Calculated properties

initially adsorbate-free monoclinic ZrO2(001) (restructured, HBr uptake of 8.4 molecules nm⁻²), reaction HBr(g) → HBr(surface, split or whole), cell area 1.07 nm² by RPBE//r2SCAN+rVV10 (remark: not checked against measurements; a rebuilt layer, which a real surface needn't reach) → ΔEr averaged over coverage from 0 to this value -0.60 eV, mean reaction energy between 5.6 nm⁻² and this coverage -0.59 eV
Ge(111), with one Cl on each top Ge atom, after adsorbing 4.8 Cl per nm², reaction Cl(g) → Cl(surface), 1.25 nm² cell by HSE06//r2SCAN+rVV10 (remark: r2SCAN+rVV10 missed its lab check on metals; a rebuilt layer, which a real surface needn't reach) → ΔEr averaged over coverage from 0 to this value -2.18 eV
initially bare α-quartz SiO2(0001), closed by siloxane bridges, after replacing 7.0 O per nm² by S, reaction O(surface) + 1/2 S2(g) → S(surface) + 1/2 O2(g), 1.44 nm² cell by r2SCAN+rVV10 (remark: not checked against measurements) → ΔEr averaged over coverage from 0 to this value 2.99 eV
initially unpassivated 4H-SiC(11-20) with 29.8 nm⁻² adsorbed F, reaction HF(g) → F(surface) + 1/2 H2(g), cell area 1.07 nm² by rev-vdW-DF2//r2SCAN+rVV10 (remark: r2SCAN+rVV10 missed its lab check on metals; a rebuilt layer, which a real surface needn't reach) → ΔEr averaged over coverage from 0 to this value -1.09 eV